Calculated properties

Crystal; Symmetry; Theory; Result
Mg2GaPN4; Pmn21; r2SCAN+rVV10; magnetic moment 0.0 μB per atom
monoclinic Sn8NiSr7O24; No. 6; r2SCANh; "density 6.35 g/cm³; energy above competing phases 51 meV/atom"
monoclinic AlCuGe2N4; No. 7; the study of doping limits (r2SCAN, against HSE06's band edges); "p-type doping limit above the valence-band top 0.75 eV; n-type doping limit below the conduction-band bottom 0.85 eV; lower doping limit 0.75 eV"
trigonal In4Y2O9; No. 165; DFT (r2SCAN); magnetic moment 0.0 μB per atom